DFT results

Task: estimate the r²SCAN+rVV10 result for a freestanding ZrO2 membrane with (011) faces and 8 cation layers, derived from the centrosymmetric Pbcn polymorph (indexed with a = 5.0 Å, b = 5.6 Å, c = 5.2 Å, coverage of 2 H2O per 38 Å² on each surface) (remark: not checked against measurements; the Pbcn crystal isn't quite a minimum; it may have no barrier to the lower form; sensitive to the arrangement of H; only metastable; the k-mesh can miss a band edge).
Answer: two-surface average ionization energy (IE) 7.00 eV, depth of the conduction band minimum below the vacuum level, averaged over both faces 2.39 eV and calculated band-gap energy (counting any surface states) 4.60 eV

Q: What does r²SCAN+rVV10 give for a polar o-phase (Pca21) Hf0.5Zr0.5O2 (011) film with 8 layers of metal ions and vacuum on both sides ([001] polar axis, Hf and Zr on alternating atomic planes, coverage per 37 Å² of 1 OH⁻ (positive face) and 1 H⁺ (negative face)) (remark: the same calculation in HSE06 missed its lab check; sensitive to the arrangement of H; the k-mesh can miss a band edge)?
A: The ionization energy from the bulk VBM at the positive polar surface is 7.39 eV and the IE from the bulk valence band edge (P⁻ face) is 6.15 eV.

Task: estimate the one-shot HSE06 on r²SCAN+rVV10 orbitals and geometries result for the 10-cation-layer free-standing (-201) slab of C2/m θ-Al2O3 (clean slab, indexed to a 11.8 × 2.9 × 5.6 Å bulk cell) (remark: not checked against measurements; the k-mesh can miss a band edge).
Answer: two-surface average ionization energy (IE) 8.82 eV, depth of the conduction band minimum below the vacuum level, averaged over both faces 2.65 eV and calculated band-gap energy (counting any surface states) 6.17 eV

Q: What does HSE06 on r²SCAN+rVV10 geometries give for a polar o-phase (Pca21) HfO2 (001) film with 3 layers of metal ions and vacuum on both sides (polar c axis, OH⁻ groups added to the positive face and H⁺ ions to the negative face, 1 of each per 26 Å² surface cell) (remark: not checked against measurements; sensitive to the arrangement of H; the k-mesh can miss a band edge)?
A: The ionisation potential at the positive polar surface is 6.89 eV, the ionization energy of the negative polar surface is 7.14 eV, the electron affinity E_vac − E_C on the side with positive bound polarization charge is 2.08 eV, the electron affinity χ of the negatively poled surface is 2.34 eV and the calculated band-gap energy (counting any surface states) is 4.81 eV.

Q: What does one-shot HSE06 on r²SCAN+rVV10 orbitals and geometries give for free-standing wz-ZnO(11-20) (bulk space group P6_3mc, thickness of 10 cation layers) (surface peroxide formed by adding 1 O to each face of the 29 Å² cell) (remark: not checked against measurements; the k-mesh can miss a band edge)?
A: The two-surface average ionization energy (IE) is 7.31 eV, the depth of the conduction band minimum below the vacuum level, averaged over both faces is 4.86 eV and the calculated band-gap energy (counting any surface states) is 2.46 eV.

Task: estimate the r²SCAN+rVV10 result for a free-standing (100) film of 8 cation layers cut from body-centred tetragonal (P42/mnm) GaN (clean slab, indexed to a 5.5 × 5.5 × 3.2 Å bulk cell) (remark: the same calculation in HSE06 missed its lab check; the k-mesh can miss a band edge).
Answer: ionisation energy from the bulk band edge (mean of both faces) 5.94 eV

Task: estimate the one-shot HSE06 on r²SCAN+rVV10 orbitals and geometries result for a freestanding HfO2 membrane with (101) faces and 6 cation layers, derived from the tetragonal P42/nmc polymorph (Lu one cation layer below the outermost, 2 Lu-for-Hf substitution and 1 missing O per 45 Å² cell, nothing adsorbed, axes of the 3.6 × 3.6 × 5.2 Å cell) (remark: not checked against measurements; the doped film is only metastable; the k-mesh can miss a band edge; 4f levels left out).
Answer: depth of the valence band maximum below the vacuum level of the face near the dopants 6.89 eV, ionization energy at the surface far from the dopants 7.91 eV, dopant-side electron affinity 1.56 eV, electron affinity of the far surface 2.58 eV and calculated band-gap energy (counting any surface states) 5.33 eV

Task: estimate the r²SCAN+rVV10 result for an m-Hf0.5Zr0.5O2 (-111) slab in vacuum (P21/c, 6 cation layers) (Hf and Zr in alternate planes, bare, doped with 2 Gd for Hf and 1 O vacancy per 44 Å² cell, dopants in the middle layers) (remark: not checked against measurements; the k-mesh can miss a band edge; 4f levels left out).
Answer: ionization potential (IP) at the face with the higher vacuum level 6.89 eV, ionisation energy on the lower-vacuum-level side 6.40 eV, electron affinity (EA) at the higher-vacuum-level face 3.40 eV, EA (lower-vacuum-level face) 2.92 eV and calculated band-gap energy (counting any surface states) 3.49 eV

Task: estimate the r²SCAN+rVV10 result for a free-standing (101) film of 3 cation layers cut from anatase (I41/amd) TiO2 (bare) (remark: the same calculation in HSE06 missed its lab check; the k-mesh can miss a band edge).
Answer: ionisation energy from the bulk band edge (mean of both faces) 7.76 eV

Task: estimate the HSE06 on r²SCAN+rVV10 geometries result for an unsupported (100) nanosheet of 8 cation layers taken from cubic rock-salt MgO (Fm-3m) (bare slab subjected to a biaxial strain of -2%) (remark: not checked against measurements; the k-mesh can miss a band edge).
Answer: two-surface average ionization energy (IE) 6.10 eV, depth of the conduction band minimum below the vacuum level, averaged over both faces 0.99 eV and calculated band-gap energy (counting any surface states) 5.11 eV

Q: What does one-shot HSE06 on r²SCAN+rVV10 orbitals and geometries give for a free-standing rutile (P42/mnm) SnO2(101) slab with 6 cation layers (in-plane cell optimized, areas taken as A_0 (as cut), no surface passivation) (remark: not checked against measurements; the k-mesh can miss a band edge)?
A: The two-surface average ionization energy (IE) is 8.47 eV.

Task: estimate the one-shot HSE06 on r²SCAN+rVV10 orbitals and geometries result for free-standing wz-AlN(10-10) (bulk space group P6_3mc, thickness of 5 cation layers) (pristine surface) (remark: this method missed its lab check; the k-mesh can miss a band edge).
Answer: ionisation energy from the bulk band edge (mean of both faces) 6.97 eV

Q: What does r²SCAN+rVV10 give for an unsupported (001) thin film of β-phase (C2/m) Ga2O3 with a thickness of 6 cation layers (indexed on a 12.2 × 3.0 × 5.8 Å cell, 2×1 cell, with 2 × (O replaced by NH) on each face per 37 Å² cell) (remark: not checked against measurements; sensitive to the arrangement of H; the k-mesh can miss a band edge)?
A: The two-surface average ionization energy (IE) is 5.95 eV, the depth of the conduction band minimum below the vacuum level, averaged over both faces is 4.33 eV and the calculated band-gap energy (counting any surface states) is 1.62 eV.